## Rb2AmO3 (space group C2/m)
DFT-r2SCAN results
Bader volume averaged over Rb sites: 24.1 Å³
Bader volume averaged over Am sites: 16.9 Å³
Bader volume averaged over O sites: 15.8 Å³

## RuSbAs (space group Pmn21), holes
HSE06 + spin-orbit coupling results
thermoelectric power (TEP) at 600 K with doping of 1e+18 per cubic centimetre: 672 μV K⁻¹
thermoelectric power (TEP) at 600 K with doping of 1e+19 per cubic centimetre: 483 μV K⁻¹
thermoelectric power (TEP) at 600 K with doping of 1e+20 per cubic centimetre: 296 μV K⁻¹
thermoelectric power (TEP) at 600 K with doping of 1e+21 per cubic centimetre: 140 μV K⁻¹

## SrCu3P2 (space group C2/m)
DFT-r2SCAN results
single-crystal elastic constant C13: 36.0 GPa
single-crystal elastic constant C33: 101 GPa

## SrIn4Ga3 (space group P4/mmm)
DFT-r2SCAN results
ΔE_hull: 40 meV atom⁻¹